outward diffusion of N at the ferromagnetic Co(0001) surface, 2.1 × 10¹⁴ N atoms/cm², migration from the most favorable site 2.15–4.3 Å deep to the most favorable one no deeper than 2.15 Å by BEEF-vdW on rescaled rev-vdW-DF2 geometries => overall activation energy (no ZPE) 1.43 eV
diamond cubic Si [Fd-3m], C at an interstitial site neighboring a Ge substitutional (C_i–Ge_Si), charge state +1, total spin 1/2, point group approx. Cs by DD-PBE0 on HSE06 geometries (remark: sensitive to the k-mesh) => summed spin population Σρ(C) 0.46 electrons, summed spin population Σρ(Ge) 0.00 electrons, summed spin population Σρ(Si) 0.54 electrons
InGaZnO4 [P2/m], Ag on Ga's site, with its cations ordered, net spin 1 μB at charge +1 and 0 μB at charge 0 by HSE (remark: from an extrapolated curve; such barriers missed their lab check, and real ones can be far lower) => classical activation energy for electron capture at charge +1, from the CC diagram 1.16 eV, Marcus barrier for electron capture in charge state +1 1.16 eV, Marcus activation energy for hole capture by the defect in charge state 0 0.08 eV
clean Cu(111) surface, Si atom (bonded to 2 H and 2 Cl, and to 2 Cu of the surface) of intact adsorbed SiH2Cl2, 1.14 nm⁻² coverage by r2SCAN on r2SCAN+rVV10 geometries => initial-state Bader charge of Si (no core hole) 2.22 e, final-state Bader charge of Si, including the core-hole charge 1.16 e, number of electrons gained by the adsorbate on core-hole formation from Bader analysis, which overestimates the charge transfer 1.03
α-Al2O3, substitutional Ir impurity at the Al site (Ir_Al), defect charge q = 0, orientation-averaged by r2SCAN + T-matrix and Boltzmann transport (remark: this method missed its lab check) => κL at room temperature with 1 × 10¹⁷ defects/cm³ 39.5 W/m-K, lattice thermal conductivity κL (300 K, 1e18 defects/cm³) 39.1 W/m-K, lattice thermal conductivity at room temperature for a defect concentration of 1 × 10¹⁹ cm⁻³ 36.4 W/m-K, lattice contribution to the thermal conductivity at room temperature with 1 × 10²⁰ defects per cm³ 25.7 W/m-K, lattice thermal conductivity at room temperature for a defect concentration of 1 × 10²¹ cm⁻³ 10.9 W/m-K
bilayer of α-In2Se3-type Ga2S3 (fourfold side up) on α-In2Se3-type Ga2S3 (fourfold side down) sliding from AbBcA BaCcB to AbBcA CbAaC stacking, stacking written from the bottom layer up, anion sites capitalized by r2SCAN+rVV10 (remark: this method missed its lab check) => width of a shear domain wall in the Frenkel–Kontorova model 3.86 nm
CHC(C)O adsorbate on Rh(211) by r2SCAN+rVV10//rev-vdW-DF2 (remark: the same calculation in rev-vdW-DF2 missed its lab check; the slab's lower magnetic state isn't used) => E_f [CH4(g)/H2O(g)/H2(g) reference] 3.77 eV
SiH3(NEt2) adsorbed on Ru(0001), with a quarter layer of O in hcp hollows (2×2), adsorbed as the whole molecule, 0.99 per square nanometre by r2SCAN+rVV10 (remark: not checked against measurements; at best metastable, as a reacted form is lower in r2SCAN+rVV10) => E_slab+ads − E_slab − E_ads,free -1.51 eV
intermediate of the gas-phase reaction Hf(N(CH3)2)3Cp + SiH(NH2)3 → HfH(N(CH3)2)2Cp + Si(NH2)3(N(CH3)2), singlet, with both the old and the new bonds; second reactant: a molecular model of a hydride on nitride; surface modeled: silicon nitride by ωB97X-D3(BJ) => hafnium–nitrogen distance for the bond that the reaction cleaves 2.42 angstrom, Hf–N Mayer BO (bond cleaved in the reaction) 0.34, silicon–hydrogen distance for the bond that the reaction cleaves 1.67 angstrom, Si–H Mayer BO (bond cleaved in the reaction) 0.54, Hf–H separation for the bond created by the reaction 2.01 angstrom, Mayer bond order for the hafnium–hydrogen bond established in the course of the reaction 0.40
rocksalt-structured MgO/BeO superlattice with (001) interfaces, 2 and 1 cation planes in turn, stress-free, space group Cc, pseudocubic axes a ≤ b by GGA-PBEsol (remark: the same calculation in PBEsol on the r2SCAN+rVV10 structure missed its lab check; the rock-salt cell is probably only metastable; functionals give different forms of the rock-salt cell; functionals give different space groups) => ε∞,aa 3.14, high-frequency relative permittivity ε∞ in the b direction 3.16, high-frequency relative permittivity parallel to the c axis 3.26
a 4-layer stack of MoSe2 in AbA BcB AbA BcB stacking, sites lettered from the bottom, anions in capitals, doped by two symmetric gates, carriers at 300 K, atoms held fixed by r2SCAN+rVV10 (remark: not checked against measurements) => fraction of the added charge held by layer 1 from the bottom with the stack doped to 0.3×10¹³ electrons per cm² 0.17, fraction of the added charge held by layer 2 from the bottom with the stack doped to 0.3×10¹³ electrons per cm² 0.30, fraction of the added charge held by layer 3 from the bottom with the stack doped to 0.3×10¹³ electrons per cm² 0.39, fraction of the added charge held by layer 4 from the bottom with the stack doped to 0.3×10¹³ electrons per cm² 0.14, fraction of the added charge held by layer 1 from the bottom with the stack doped to 1×10¹³ electrons per cm² 0.21, fraction of the added charge held by layer 2 from the bottom with the stack doped to 1×10¹³ electrons per cm² 0.28
Si–Si oxidation reaction between the HO2⁻ anion and the SiH(SiH3)(OH)–SiH3 molecular cluster model of silicon in water, stepwise oxidation mechanism, 3 additional explicit waters, etchant concentration 1 mol/L by DLPNO-CCSD(T)/CBS//B3LYP-D4 plus ωB97M-V/SMD solvation (remark: this method missed its lab check) => ΔG(separated reactants → reactant complex) at 25 °C -15.1 kJ mol⁻¹, relative Gibbs energy of TS1 (Si-O formation, 25 °C, separated reactants taken as zero) 19.0 kJ mol⁻¹, Gibbs free energy of the intermediate (adduct) relative to the separated reactants at 25 °C 5.1 kJ mol⁻¹, free energy of the second transition state (Si–O bond forming, Si–Si and O–O bonds breaking, hydrogen transfer) with respect to the isolated reactants at 25 °C 11.1 kJ mol⁻¹, ΔGPC relative to isolated reactants (T = 25 °C) -553.2 kJ mol⁻¹
gas-phase dissociative ionization e⁻ + SnMe2(NMe2) → SnMe2⁺ + NMe2 + 2 e⁻ by r2SCAN-D4//ωB97X-D3(BJ) (remark: not checked against measurements) => thermodynamic energy threshold E_thr at 0 K 9.13 eV
gaseous SiF3(NHMe2), name: (dimethylamine)trifluorosilicon by ωB97M-V//ωB97X-D3(BJ) (remark: not checked against measurements) => electron affinity (adiabatic, anion in loosely held pieces) 2.18 eV
the aqueous cleavage of the Si-F bond of Si(SiH3)3-F (a cluster model of silicon after a halogen's etch) by water (helped by H3PO4), 3 further explicit waters, etchant at 1 mol/L, direct path with no adduct by ωB97M-V/SMD//B3LYP-D4 (remark: this method missed its lab check) => ΔG(separated reactants → reactant complex) at 25 °C 16.8 kJ mol⁻¹, free-energy barrier from the separated reactants at 25 °C for forming Si–O and breaking Si–F with 4 H transfers 73.5 kJ mol⁻¹, ΔGPC relative to isolated reactants (T = 25 °C) 29.2 kJ mol⁻¹
bare RuAl(110), C atom (in C12H13Ru; bonded to 2 C and Ru, and to Ru of the surface) of reacted (benzene)(1,3-cyclohexadiene)ruthenium (split into C12H13Ru (on Al and Ru) and H (on Ru)), coverage 1.00 per nm² by RPBE ΔSCF on r2SCAN+rVV10 geometries (remark: not checked against measurements; other products may be lower) => core-level C 1s binding-energy shift (relative to C bonded to H, 2 C and Ru in gaseous Ru(C6H6)(chd), 1.42, 1.43 and 2.13 Å from its heavy neighbours, after adding the adsorbate-free surface's work function) -0.88 eV